DFT results

non-crystalline InGaZnO4 formed by cooling at 270 kelvin per picosecond, Zn atom (bonded to 4 O at 1.92 to 2.14 Å), undefected host, quenched structure no. 6 by r²SCAN with semicore states (remark: such values missed their lab check; a learned potential made the glass) => ⁶⁷Zn quadrupolar coupling constant C_Q 24.0 MHz